Calculated properties

Compound; Symmetry; Case; Functional; Energy of substitution [eV]
IrO2; P42/mnm; F substituting for O, 1 in 16; PBEsol; 0.55